When the reaction Mg-O + NH3 → Mg-NH2 + H-O of one molecule with one Mg-O bond in vitreous CaMgSi₂O₆ (at one 2.1 Å bond picked for a low transition state, with the attacked Mg bonded to 5 O, and the leaving O to 1 Si, 2 Mg and 1 Ca at angles of 94°, 96° and 163° to the bond) is calculated with r2SCAN+rVV10 (remark: a learned potential made the glass; other bonds change too), the ZPE correction to the energy of the unreacted molecule next to the bond (relative to the free gas and bare glass) is 0.15 eV, the ZPE of the transition state minus that of the free gas and the empty glass is 0.02 eV and the reaction-energy zero-point correction ΔZPE (free gas and pristine glass as reference) is 0.05 eV.

When the reaction Al-N + CH3OH → Al-OCH3 + H-N of one molecule with one Al-N bond in vitreous AlN (at one 1.9 Å bond picked for a low transition state, with the attacked Al bonded to 4 N, and the leaving N to 5 Al at angles of 85°, 96°, 104° and 133° to the bond) is calculated with r2SCAN+rVV10 (remark: a learned potential made the glass; other bonds change too), the ZPE correction to the energy of the unreacted molecule next to the bond (relative to the free gas and bare glass) is 0.13 eV.

We ran r2SCAN+rVV10 on the reaction Se-Se + HBr → Se-Br + H-Se of one molecule with one Se-Se bond in amorphous GeSe2 (at one 2.36 Å bond picked as typical, with the attacked Se bonded to 1 Ge and 1 Se, and the leaving Se to 1 Se and 1 Ge at an angle of 101° to the bond) (remark: a learned potential made the glass) and found that its ZPE correction to the energy of the unreacted molecule next to the bond (relative to the free gas and bare glass) is 0.03 eV and its reaction-energy zero-point correction ΔZPE (free gas and pristine glass as reference) is 0.05 eV.

We ran r2SCAN+rVV10 on the reaction W-O + H2 → W-H + H-O of one molecule with one W-O bond in amorphous WO3 (at one 1.69 Å bond picked as typical, with the attacked W bonded to 5 O, and the leaving O to 1 W) (remark: a learned potential made the glass; its cells are open ones, with large voids) and found that its ZPE correction to the energy of the unreacted molecule next to the bond (relative to the free gas and bare glass) is 0.07 eV.

We ran r2SCAN+rVV10 on the reaction Nb-O + H2 → Nb-H + H-O of one molecule with one Nb-O bond in vitreous Nb₂O₅ (one typical bond, r = 2 Å, θ(Nb–O–Nb) = 163°, nearest neighbors of attacked Nb: 6 O, of leaving O: 2 Nb) (remark: a learned potential made the glass) and found that its ZPE correction to the energy of the unreacted molecule next to the bond (relative to the free gas and bare glass) is 0.16 eV.

We ran r2SCAN+rVV10 on the reaction Sn-O + NH3 → Sn-NH2 + H-O of one molecule with one Sn-O bond in amorphous SnO2 (at one 2.12 Å bond picked as typical, with the attacked Sn bonded to 6 O, and the leaving O to 4 Sn at angles of 95°, 100° and 117° to the bond) (remark: a learned potential made the glass; other bonds change too) and found that its ZPE correction to the energy of the unreacted molecule next to the bond (relative to the free gas and bare glass) is 0.18 eV, its ZPE of the transition state minus that of the free gas and the empty glass is 0.07 eV and its reaction-energy zero-point correction ΔZPE (free gas and pristine glass as reference) is 0.18 eV.

When the reaction La-O + NH3 → La-NH2 + H-O of one molecule with one La-O bond in amorphous La2O3 (at one 2.36 Å bond picked as typical, with the attacked La bonded to 6 O, and the leaving O to 4 La at angles of 100°, 120° and 133° to the bond) is calculated with r2SCAN+rVV10 (remark: a learned potential made the glass; other bonds change too), the ZPE correction to the energy of the unreacted molecule next to the bond (relative to the free gas and bare glass) is 0.11 eV.

When the reaction Si-O + CH3OH → Si-OCH3 + H-O of one molecule with one Si-O bond in amorphous SiO2 with one OH group to six Si (modelled as Si36O75H6) (at one 1.61 Å bond picked as typical, with the attacked Si bonded to 4 O, and the leaving O to 2 Si at an angle of 156° to the bond) is calculated with r2SCAN+rVV10 (remark: the glass is a bond-switching model), the ZPE correction to the energy of the unreacted molecule next to the bond (relative to the free gas and bare glass) is 0.09 eV, the ZPE of the transition state minus that of the free gas and the empty glass is -0.03 eV and the reaction-energy zero-point correction ΔZPE (free gas and pristine glass as reference) is 0.07 eV.

When the reaction Al-O + H2 → Al-H + H-O of one molecule with one Al-O bond in vitreous HfAl₂O₅ (attack on Al bonded to 5 O, cleaving one typical 1.82 Å bond to O that links 3 Al, at 98° and 132° to that bond) is calculated with r2SCAN+rVV10 (remark: a learned potential made the glass; other bonds change too), the ZPE correction to the energy of the unreacted molecule next to the bond (relative to the free gas and bare glass) is 0.22 eV.

When the reaction Si-O + NH3 → Si-NH2 + H-O of one molecule with one Si-O bond in densified amorphous SiO₂ network (one site chosen for a low-lying TS, d(Si–O) = 1.65 Å, ∠Si–O–Si = 123°, 4 O on the attacked Si, 2 Si on the leaving O) is calculated with r2SCAN+rVV10 (remark: the glass is a bond-switching model), the ZPE correction to the energy of the unreacted molecule next to the bond (relative to the free gas and bare glass) is 0.16 eV, the ZPE of the transition state minus that of the free gas and the empty glass is 0.05 eV and the reaction-energy zero-point correction ΔZPE (free gas and pristine glass as reference) is 0.09 eV.

When the reaction Ge-Se + CH3OH → Ge-OCH3 + H-Se of one molecule with one Ge-Se bond in vitreous GeSe (a 2.4 Å bond chosen as representative, in a 96° Ge–Se–Ge bridge, with 2 Se and 2 Ge on the attacked Ge and 2 Ge on the leaving Se) is calculated with r2SCAN+rVV10 (remark: a learned potential made the glass), the ZPE correction to the energy of the unreacted molecule next to the bond (relative to the free gas and bare glass) is 0.04 eV and the ZPE of the transition state minus that of the free gas and the empty glass is -0.12 eV.

When the reaction In-O + NH3 → In-NH2 + H-O of one molecule with one In-O bond in vitreous In₂O₃ (at one 2.21 Å bond chosen for a low-lying TS, where the attacked In has 5 O neighbors and the leaving O has 4 In, at 86°, 94° and 146° to the bond) is calculated with r2SCAN+rVV10 (remark: a learned potential made the glass; other bonds change too; counted from a lower form of the glass), the ZPE correction to the energy of the unreacted molecule next to the bond (relative to the free gas and bare glass) is 0.17 eV, the ZPE of the transition state minus that of the free gas and the empty glass is 0.11 eV and the reaction-energy zero-point correction ΔZPE (free gas and pristine glass as reference) is 0.12 eV.